DFT results

PBEsol predicts that TiGe3C4 [P3m1, trigonal] has a lowest optical phonon at the zone centre (negative if imaginary) of 97.69 cm⁻¹, a mean electronic relative permittivity of 10.65, a lattice thermal conductivity across the c axis at 300 K of 131.6 W/(m K), a mean lattice thermal conductivity at 300 K with a single isotope of each element of 211.2 W/(m K) and a long-wavelength refractive index (mean over directions) of 3.263.
vdW-DF3-opt1 gives Cs3LaSc2S6 [Cm, monoclinic] (remark: doubtful) a hole mass (harmonic mean over directions) of 0.714 m_e.
HSE06 predicts that Ba3As2P4N8O6 [P-1] has a volume of 13.8 Å³/atom.
PBEsol predicts that BiNbO4 [C2/c] has a mean electronic relative permittivity of 6.907 and a long-wavelength refractive index (mean over directions) of 2.628.
PBEsol+SOC gives KLa2RuO6 [C2/m] (remark: not the ground state) a largest spin moment on one atom of 1.937 μB and a largest orbital moment on one atom, in size of 0.033 μB.
LDA gives BeSiSb2 [I-42d, tetragonal] a hole mass (harmonic mean over directions) of 0.174 m_e, a shear modulus (Hill average) of 43.55 GPa, a Young's modulus (Hill average) of 107.1 GPa, an elastic constant C11 of 108.5 GPa and an elastic constant C12 of 45.70 GPa.
PBEsol gives PdNiGa [P4/nmm, tetragonal] a phonon-limited resistivity at 300 K of 10.4 μΩ cm.
BLYP predicts that RhZn2Ga [P6_3/mmc, hexagonal] (remark: doubtful: it includes the strain energy of another functional's geometry) has an energy of formation of -0.26 eV/atom.